monoclinic strontium zirconium oxide(0 0 1) (space group C2/c), d_slab = 11.1 Å by rVV10 => E_vac − E_CBM 2.18 eV
monoclinic TaSnSSe3 (space group Pm), sheet, 4-layer by optPBE-vdW => near-Fermi-level density of states (DOS, window half-width ≈ 0.2 eV) 0.386 states/eV per atom
rhombohedral gallium(II) sulfide (space group R-3m), Te incorporated on the Ga sublattice (Te_Ga), 1 out of 14 by optB88-vdW => total magnetic moment per cell 0.997 μ_B, largest on-site spin moment 0.249 μ_B
tetragonal Nb2CrRuN2(1 1 0) (space group P4mm), d_slab = 6.4 Å by DFT-r2SCAN => specific surface energy 2.09 J/m^2
Ag3PSe4 (space group Pmn21), Sb substituting for Ag (site 1 of 2), 1 in 12 by DD-RSH-CAM => calculated maximum gap around the Fermi energy 1.736 eV, calculated energy gap between occupied and unoccupied states 1.736 eV
ZrV7C4S4 (space group P-3m1), middle pair by DFT-r2SCAN => near-Fermi-level density of states (DOS, window half-width ≈ 0.4 eV) 0.645 states/eV per atom, pair interaction energy E_int (negative values indicate attraction) 0.319 eV
tetragonal Ti4VGa5 (space group P4/mmm) by DFT-PBEsol => bulk modulus B 136 GPa
monoclinic YScNb3C4 (space group Cm) by MS1 (remark: doubtful: it includes the strain energy of another functional's geometry) => formation enthalpy -0.58 eV/atom
monoclinic ordered Al0.5Ga1.5Te5 (space group Cm) by r2SCAN+rVV10 => calculated band-gap energy 0.96 eV
SrSbO2Cl (space group Cmcm), (100) surface, 5.6 Å film by DFT-HSE06 => specific surface energy 0.68 J/m^2
Heusler ErPd2In(1 1 0), d_slab = 4.7 Å by DFT-PBEsol => mean nearest-neighbour distance 2.755 Å, z_max − z_min of the slab's atomic positions 2.885 Å, shortest interatomic contact 2.750 Å
hexagonal LaRu2Ga3 (space group P6/mmm) by DFT-PBEsol => near-Fermi-level density of states (DOS, window half-width ≈ 0.4 eV) 0.790 states/eV per atom
monoclinic Ba2PdGa2 (space group C2/m) by DFT-HSE06 => calculated band-gap energy 0.00 eV
ScCo2BSi (space group I4mm), (100) surface, 7.2 Å film by DFT-PBEsol => specific surface energy 2.76 J/m^2
triclinic Ca3Au8Si3 (space group P-1), neutral vacancy on the Au sublattice (V_Au) (site 2 of 4), 28 atoms per supercell by HISS => near-Fermi-level density of states (DOS, window half-width ≈ 0.4 eV) 0.307 states/eV per atom
monoclinic ordered Hf0.4Zr0.6C (space group C2/m) by SevenNet-0 (machine-learned potential) => formation enthalpy -0.92 eV/atom